Formula & Space group & Case & Method & Remark & Result \\
\hline
CdSbO$_{2}$I & P2$_{1}$/m & - & PBEsol & - & harmonic mean of the directional hole effective masses 0.829 m₀; Voigt–Reuss–Hill shear modulus 15.98 GPa; Hill Young's modulus E$_{H}$ 43.90 GPa; ν$_{H}$ 0.374; v$_{L}$ (polycrystal) 3.522 km/s \\
NbS$_{2}$IBr & P-1 & - & rVV10 & without LO-TO splitting & top zone-centre optical mode 549 cm-1 \\
InBN$_{2}$ & P-4m2 & - & r2SCAN & - & cell parameter a 2.934 Å; unit cell dimension c 4.660 Å; calculated density 6.361 g/cc; mean nearest-neighbour distance 1.784 Å; smallest first-neighbour distance of nitrogen 1.675 Å; distance from nitrogen to the furthest atom in its first coordination sphere 1.675 Å \\
In$_{3}$Ga$_{2}$As$_{4}$Sb & R3m & under biaxial strain of +1% in the (0001) plane & MACE-MPA-0 (machine-learned potential) & - & min. optical phonon freq. at Γ (imag. as negative) 28.56 cm-1 \\
CoNi$_{5}$ & P4/mmm & -1.6% uniaxial strain parallel to [110] & r2SCAN & - & magnetic moment 0.92 μ_B/atom \\
Mo$_{4}$VRu & P4/mmm & lattice parameters set to Nb$_{4}$VRu values & LDA & - & density of states within about 0.2 eV of the Fermi energy 1.053 states/eV per atom \\
Rb$_{2}$Ga$_{2}$Br$_{5}$Cl & P1 & - & r2SCAN & - & m$_{e}$* 0.77 m₀ \\
NbAu2 & I4/mmm & - & WC & - & E$_{f}$ -0.15 eV atom⁻¹ \\